Simulation summary

compound, case, functional, remark, result
HCO adsorbed on the (111) face of rhodium with an existing adlayer of 1.9 acac/nm², "1.57 nm² cell, acac: acetylacetonate", optB88-vdW//rev-vdW-DF2, the same calculation in rev-vdW-DF2 missed its lab check on clean surfaces; an adsorbed state may be short-lived; the clean surface's cell may differ in width, change in adsorption energy relative to the clean surface (positive = weaker binding) 0.00 eV
B–O bond cleavage in B(OH)2-OSi(OH)3 (a borosilicate glass cluster model) by OH⁻ in aqueous solution, "associative pathway, 4 additional explicit waters, etchant concentration 1 mol/L", ωB97M-V/C-PCM//B3LYP-D4, this method missed its lab check, "reactant-complex free energy at 25 °C, referenced to the free reactants -30.0 kJ mol⁻¹; first transition-state free energy with respect to infinitely separated reactants (boron–oxygen bond formation and hydrogen transfer, 25 °C) 4.5 kJ mol⁻¹; Gibbs free energy of the intermediate (adduct) relative to the separated reactants at 25 °C -38.7 kJ mol⁻¹; ΔG‡(TS2) with respect to the separated reactants for B–O bond scission at 25 °C 5.5 kJ mol⁻¹; Gibbs free energy of the product complex relative to the separated reactants at 25 °C -26.2 kJ mol⁻¹"
Ir(110)/P21/c-ZrO2(001)/Ir(110) heterostructure in short circuit, "8 cation planes, clamped to the polar-phase lattice, diad axis a along the polar phase's long axis, fcc iridium electrodes lattice-matched to the film, ideally abrupt, monodomain", r2SCAN+rVV10, not checked against measurements, lower principal epitaxial strain of the electrode on the film (tensile positive) -3.1 %; first principal strain ε1 of the electrode lattice-matched to the film (tension positive) -1.4 %
aminated monoclinic HfO2 (001) carrying 3.8 μ-NH2 per nm² plus 3.8 μ-OH per nm², "one impact of a neutral 25 eV Ar atom, incident along the normal, aimed at a point 0.1 Å from the highest Hf atom, on a line that passes 1.90 Å from H 1.2 Å above the top and 1.82 Å from N 0.4 Å above the top, slab at 0 K, at the moment of the greatest force on the projectile", r2SCAN molecular dynamics, "one trajectory, not a mean", projectile force F_proj 62.7 eV/Å; projectile distance to the closest hafnium atom 1.62 angstrom; projectile depth below the topmost host atom (negative if above) -0.61 angstrom; projectile's kinetic energy 2.40 eV
non-crystalline In-Ga oxide of metal composition In:Ga = 2:1, interstitial H (charge -1), r²SCAN, "not checked against measurements; a learned potential made the glass; without the cell's charged background, about 0.2 eV higher per unit of positive charge; with the core hole its sign may differ; some sites aren't minima in HSE06; some sites include a lasting rearrangement of the glass; most sites probably have a lower form", "initial-state O 1s binding energy shift (averaged over O atoms within 4 Å of the defect, relative to the same atoms in the defect-free structure, mean of 32 sites) -0.09 eV; ΔBE(O 1s) (initial state, with defect minus without for the same atoms, mean over O at r ≤ 4 Å from the defect, min over 32 sites) -0.26 eV; O 1s core-level shift ΔEB in the initial-state approximation, averaged over all O within 4 Å of the defect and referenced to those atoms without the defect (highest value among 32 sites) 0.12 eV"
reaction Ru(CH3C(CH2)CHC(CH2)CH2)(dmpd)* → Ru(dmpd)* + CH3C(CH2)CHC(CH2)CH2* on Ru(10-15), "dmpd: 2,4-dimethylpentadienyl", RPBE//rev-vdW-DF2, "only an estimate, as no saddle converged", activation energy (Ea) relative to the adsorbed reactant state 0.66 eV
third transition state in the aqueous cleavage of the Si-O bond of Si(CH3)F2-OSiH3 (a cluster model of a low-k organosilicate) by acid hydrolysis with H3O⁺, "3 further explicit waters, etchant at 1 mol/L, associative path; at this point: Si-O breaks and H transfer", B3LYP-D4/C-PCM, -, distance between the central Si and the leaving O 2.045 angstrom; abs(ν_imag) 413 1/cm
c-boron monoarsenide, "aluminum interstitial defect (Al_i), minimum-energy geometry along the jump path", GGA-PBEsol, not checked against measurements, "triply degenerate eigenvalue of the elastic dipole tensor (q = +3, EF = Ev, > 0 for dilatation of the crystal) 15.0 eV"